Computed values

* Sn<sub>2</sub>NbSe<sub>3</sub>Te<sub>3</sub> [P3m1, #156]: LDA D(E) averaged from about 0.2 eV below to about 0.2 eV above E<sub>F</sub> 0.529 states/eV per atom
* HfTaGe [I4/mmm]: r2SCAN-L D(E) averaged from about 0.2 eV below to about 0.2 eV above E<sub>F</sub> 0.434 states/eV per atom
* YZn<sub>4</sub>Ga<sub>2</sub> [Cmmm, #65], at 5 gigapascals: PBEsol+SOC D(E) averaged from about 0.2 eV below to about 0.2 eV above E<sub>F</sub> 0.278 states/eV per atom
* Pt<sub>4</sub>CuZn<sub>3</sub> [I4/mmm, #139]: PBEsol D(E) averaged from about 0.2 eV below to about 0.2 eV above E<sub>F</sub> 0.273 states/eV per atom, G<sub>VRH</sub> 69.92 GPa, modulus of elasticity (Hill average) 188.7 GPa, elastic stiffness c11 290.6 GPa, elastic stiffness c12 167.6 GPa, elastic stiffness c13 185.5 GPa
* Ti<sub>6</sub>CrSb<sub>2</sub> [Amm2, #38]: AM05 D(E) averaged from about 0.2 eV below to about 0.2 eV above E<sub>F</sub> 1.093 states/eV per atom
* PbP [P-3m1, #164]: rev-vdW-DF2 D(E) averaged from about 0.2 eV below to about 0.2 eV above E<sub>F</sub> 0.603 states/eV per atom, mean Fermi speed 7.275 10⁵ m/s
* FePtSe [P-3m1, #164]: LDA D(E) averaged from about 0.2 eV below to about 0.2 eV above E<sub>F</sub> 0.744 states/eV per atom, spin polarisation near the Fermi level 14.66 %, maximum atom-resolved spin moment 2.317 μ_B
* NbMnFe [Imma]: r²SCAN D(E) averaged from about 0.2 eV below to about 0.2 eV above E<sub>F</sub> 1.206 states/eV per atom
* niobium gallium carbide MAX phase [P6<sub>3</sub>/mmc, #194], uniaxial ε_[11-20] = +2.4%, ε<sub>⊥</sub> = 0: rev-vdW-DF2 D(E) averaged from about 0.2 eV below to about 0.2 eV above E<sub>F</sub> 0.456 states/eV per atom
* NbS<sub>2</sub> (niobium(IV) sulfide) [R-3m, #166], biaxial ε<sub>∥</sub> = +2.4%, (0001) plane: rVV10 D(E) averaged from about 0.2 eV below to about 0.2 eV above E<sub>F</sub> 0.742 states/eV per atom, mean Fermi speed 3.761 10⁵ m/s, elastic strain energy 11.93 meV/atom, average in-plane stress (tensile positive) 3.709 GPa
* CoAg [R-3m, #166], biaxial ε<sub>∥</sub> = +0.8%, (0001) plane: r2SCAN-L D(E) averaged from about 0.2 eV below to about 0.2 eV above E<sub>F</sub> 0.661 states/eV per atom, mean Fermi speed 4.661 10⁵ m/s, spin polarisation near the Fermi level -58.14 %, maximum atom-resolved spin moment 1.842 μ_B
* Hf3ScP2 [P-4m2]: rSCAN D(E) averaged from about 0.2 eV below to about 0.2 eV above E<sub>F</sub> 0.657 states/eV per atom
* Ba<sub>2</sub>Ca<sub>2</sub>ZnCu [Amm2, #38]: r2SCAN-L D(E) averaged from about 0.2 eV below to about 0.2 eV above E<sub>F</sub> 1.002 states/eV per atom
* Ca<sub>2</sub>MgNi<sub>4</sub>Al<sub>3</sub> [P-4m2, #115], uniaxial strain ∥ [001]: -0.8%: PBEsol (remark: doubtful) D(E) averaged from about 0.2 eV below to about 0.2 eV above E<sub>F</sub> 0.566 states/eV per atom
* NiIn<sub>2</sub>AlO<sub>6</sub> [R3, #146]: LDA D(E) averaged from about 0.2 eV below to about 0.2 eV above E<sub>F</sub> 0.396 states/eV per atom, spin polarisation near the Fermi level 99.76 %, maximum atom-resolved spin moment 0.715 μ_B
* Pd<sub>2</sub>Au<sub>3</sub>AgIn<sub>3</sub> [P-62m, #189], at 5 gigapascals: PBEsol (remark: doubtful) D(E) averaged from about 0.2 eV below to about 0.2 eV above E<sub>F</sub> 0.308 states/eV per atom